DFT results

Pb₅GeBr₁₂ (C2/m, No. 12) by r2SCAN+rVV10 -> EFG Vzz (Ge) 0.78 ×10²¹ V/m², EFG asymmetry parameter η at the Ge site 0.04, magnitude of CQ(Ge) 3.72 MHz, maximum germanium nuclear quadrupole resonance (NQR) frequency 0.620 MHz
LiMgCd₆ (P6̄m2, No. 187) by r2SCAN -> EFG Vzz (Li) 0.01 ×10²¹ V/m², EFG Vzz (Mg) -0.04 ×10²¹ V/m²
Ca₃Mg₂Pd₄ (C2/m, No. 12) by r2SCAN -> EFG Vzz (Mg) 2.21 ×10²¹ V/m², EFG asymmetry parameter η at the Mg site 0.57, magnitude of CQ(Mg) 10.7 MHz, maximum magnesium nuclear quadrupole resonance (NQR) frequency 3.03 MHz
Rb₂InTiCl₆ (P2₁/c, No. 14) by r2SCAN+U+rVV10 -> EFG Vzz (Rb) -1.92 ×10²¹ V/m², EFG asymmetry parameter η at the Rb site 0.45, magnitude of CQ(Rb) 6.20 MHz, maximum rubidium nuclear quadrupole resonance (NQR) frequency 3.20 MHz, EFG Vzz (In) 1.44 ×10²¹ V/m², EFG asymmetry parameter η at the In site 0.58